At the HSE06 ΔSCF on r²SCAN geometries level, a Zn atom (neighbours O at 2.02, 2.06, 2.07 and 2.12 Å; H at 1.72 Å; nearest metal Zn at 2.82 Å; 1.72 Å from the defect) at an O vacancy with one H 4.4 Å away (charge +1; as H on metal; the missing O was bonded to 2 Ga and 1 Zn; the metals nearest to the vacant site are Ga at 1.8 Å, Ga at 2.0 Å, Zn at 2.7 Å, Zn at 2.9 Å and Zn at 3.2 Å) in amorphous InGaZnO₄ cooled from the melt at 3 K/ps (remark: not checked against measurements; a learned potential made the glass; without the cell's charged background, about 0.2 eV higher per unit of positive charge) shows an EB(Zn 2p) − ⟨EB(Zn 2p, defect-free film)⟩ of -0.12 eV.

According to LAK ΔSCF on r²SCAN geometries, a Zn atom (neighbours O at 1.86, 1.89 and 1.96 Å; nearest metal Ga at 2.94 Å; 2.38 Å from the defect) at an O vacancy (charge +2; the missing O was bonded to 1 In and 2 Zn; nearest metals Zn at 2.0 Å, Zn at 2.4 Å, In at 2.7 Å, Ga at 3.1 Å and Ga at 3.5 Å) in amorphous In-Ga-Zn-O (In:Ga:Zn = 1:1:2) (remark: not checked against measurements; a learned potential made the glass; without the cell's charged background, about 0.2 eV higher per unit of positive charge) has an EB(Zn 2p) − ⟨EB(Zn 2p, defect-free film)⟩ of 0.95 eV.